Simulation summary

| crystal | space group | functional | result |
|---|---|---|---|
| MnRaF4 | Cmc21 | r2SCAN+U | nearest neighbours (Mn–F) 2.06 Å; nearest neighbours (Ra–F) 2.70 Å |
| Y2Rh2In3 | C2/m | r2SCAN | states at the Fermi level 0.47 per eV per atom |
| SbOF3 | P212121 | r2SCAN | electrons per atom (filled shells, Sb 5s) 0.6; band centre from the valence band top (filled shells, Sb 5s) -7.82 eV; electrons per atom (filled shells, Sb 5p) 0.9; band centre from the valence band top (filled shells, Sb 5p) -4.37 eV; electrons per atom (filled shells, O 2p) 5.0; band centre from the valence band top (filled shells, O 2p) -1.44 eV |
| GaIn2La | P4/mmm | r2SCAN | nearest neighbours (In–In) 3.25 Å; nearest neighbours (La–Ga) 3.25 Å |
| Co5AlO8 | R-3m | r2SCAN+U | hole mass (in the ab plane) 7.3 m_e; hole mass (along c) 7.6 m_e |
| ThLi2GeSe4 | P2/m | r2SCAN | volume 23.7 Å³ per atom |
| Cu2TbGdO4 | P-3m1 | r2SCAN | electron density of states mass 1.9 m_e; effective density of conduction states at 300 K 6.7e+19 per cm³; distance to the next conduction band of its spin 0.00 eV; hole mass 4.7 m_e; hole density of states mass 14 m_e; effective density of valence states at 300 K 1.3e+21 per cm³ |
| RhNiAs | P4/nmm | r2SCAN | electrons per atom (filled shells, As 4p) 3.5; band centre from the Fermi level (filled shells, As 4p) -5.61 eV |
| cubic Laves phase Pt2Y | - | r2SCAN | states at the Fermi level per eV per atom of its element (Y 4d) 0.49; states at the Fermi level per eV per atom of its element (Pt 5d) 0.22 |
| Ir2RhFe | I-4m2 | r2SCAN | elastic constant (C11) 416 GPa; elastic constant (C12) 238 GPa; elastic constant (C13) 207 GPa; elastic constant (C33) 470 GPa; elastic constant (C44) 201 GPa; elastic constant (C66) 202 GPa |
| CoCu2YRa2O7 | Pmmm | HSE06 | calculated band gap 1.69 eV |
| NbFeOsAl | F-43m | r2SCAN | mean Bader charge (Nb) 1.29 e; mean Bader charge (Fe) -0.57 e; mean Bader charge (Os) -2.69 e; mean Bader charge (Al) 1.97 e |